DFT results

| compound | space group | system | functional | result |
|---|---|---|---|---|
| Al4C4Si | P63mc, No. 186 | - | DFT-r2SCAN | atomisation energy per atom 5.69 eV atom⁻¹ |
| Ca2Se5Y2 | P-3m1, No. 164 | - | G₀W₀@r2SCAN (with r2SCAN's spin-orbit coupling added) | theoretical spin-orbit-corrected G0W0 minimum direct gap 3.79 eV; theoretical Eg,dir − Eg (G0W0+SOC) 0.50 eV |
| In3O12RbTa3W(10-17) slab | R-3m, No. 166 | - | DFT-r2SCAN | surface energy per unit area 0.78 J/m^2 |
| Sc2MoO6 | P42/mnm | - | DFT-r2SCAN | average volume per atom 11.7 Å³ per atom |
| BaHfNbO6Sr | F-43m, No. 216 | - | DFT-r2SCAN | shear modulus of elasticity 96 GPa; tensile modulus 245 GPa |
| CeO4Pt2 | I41/a, No. 88 | - | r2SCAN+U | average volume per atom 12.7 Å³ per atom |
| Hf2ZrGe2C2 | P-3m1 | - | DFT-r2SCAN | ρ_calc 9.62 g/cm³; decomposition energy (negative if stable) 252 meV atom⁻¹; atomisation energy per atom 6.55 eV atom⁻¹; DOS at the Fermi level 0.22 per eV per atom |
| K2O3Sn2 | R32, No. 155 | - | r2SCAN+rVV10 | shear modulus of elasticity 23 GPa; tensile modulus 56 GPa |
| Co2Si2Zr | P4/nmm, No. 129 | - | DFT-r2SCAN | E_f -0.69 eV atom⁻¹ |
| PdRuSbTe3(010) slab | Pca21, No. 29 | - | r2SCAN+rVV10 | work function φ 4.69 eV |
| K3NaO6Sn2 | C2/m, No. 12 | - | DFT-HSE06 | E_f -1.65 eV atom⁻¹ |
| B1 baria | - | - | an optimally tuned hybrid (PBE-based) | optimally tuned αSR 22.8 %; mean-square spread of the Wannier orbital chosen for optimal tuning 1.78 Å² |
| Li2MgPtTi2O8 | P43212 | - | DFT-r2SCAN | magnetization M 0.00 μB/atom |
| C3NTi4 | I4/mmm, No. 139 | - | DFT-r2SCAN | magnetization M 0.00 μB/atom |
| Al59Mo10Ti11 | C2/m, No. 12 | - | DFT-r2SCAN | ρ_calc 4.18 g/cm³; decomposition energy (negative if stable) 23 meV atom⁻¹; atomisation energy per atom 4.38 eV atom⁻¹; DOS at the Fermi level 0.36 per eV per atom |
| AgLuNi | Cmcm, No. 63 | - | DFT-r2SCAN | E_f -0.36 eV atom⁻¹ |
| Al4CsTe2Y3 | P-6m2, No. 187 | - | DFT-r2SCAN | average volume per atom 28.9 Å³ per atom |
| Ba3O2Te | Immm | (011) surface | DFT-r2SCAN | adsorption energy of intact H2 (r²SCAN) -0.10 eV |
| As2Cu3In5Se6 | I-43m, No. 217 | - | DFT-HSE06 | theoretical band gap 0.70 eV |
| ordered Ge0.125Si0.875(0001) slab | R-3m, No. 166 | - | DFT-r2SCAN | surface energy per unit area 1.55 J/m^2 |
| MnNbSb | P4/nmm, No. 129 | - | DFT-r2SCAN | area-weighted mean surface energy from the Wulff construction 0.91 J/m^2; percentage area of the main crystallographic form in the equilibrium habit 44 %; ECS flatness 2.04; elongation of the Wulff shape 1; particle sphericity from the Wulff construction 0.85; formation energy of a 5 nm nanoparticle -0.091 eV atom⁻¹ |
| Au6C4Ta5 | P-3m1, No. 164 | - | DFT-r2SCAN | ρ_calc 16.35 g/cm³; decomposition energy (negative if stable) 22 meV atom⁻¹; atomisation energy per atom 6.46 eV atom⁻¹; DOS at the Fermi level 0.36 per eV per atom |
| Ca3F3N | Pm-3m, No. 221 | - | DFT-r2SCAN | average volume per atom 15.6 Å³ per atom |
| Ag4Au7Pd | P3m1, No. 156 | - | DFT-r2SCAN | ρ_calc 15.42 g/cm³; decomposition energy (negative if stable) 14 meV atom⁻¹; atomisation energy per atom 3.37 eV atom⁻¹; DOS at the Fermi level 0.28 per eV per atom |
| Sr4Zn2Ge | Pnma | (101) surface | DFT-r2SCAN | adsorption energy of intact NH3 (r²SCAN) -0.79 eV |
| Ni2Pd5Al8 | R-3m | - | DFT-r2SCAN | bulk modulus K 156 GPa |
| pyrochlore scandium pyrosilicate | - | - | DFT-HSE06 | theoretical band gap 5.67 eV |
| InMnPdRh | P21/m, No. 11 | - | DFT-r2SCAN | E_f -0.56 eV atom⁻¹ |
| Ge2I2Te | R-3m, No. 166 | - | DFT-HSE06 | theoretical minimum vertical gap between the valence and conduction bands 1.67 eV; theoretical band gap in the presence of spin-orbit coupling 1.42 eV |
| Hf8Li15N16 | P3m1, No. 156 | - | DFT-r2SCAN | shear modulus of elasticity 113 GPa; tensile modulus 269 GPa |
| CrZr15O7N17 | P1 | - | DFT-r2SCAN | E_f -2.19 eV atom⁻¹ |
| Pd3S4Y | Pm-3n, No. 223 | - | DFT-r2SCAN | shear modulus of elasticity 28 GPa; tensile modulus 78 GPa |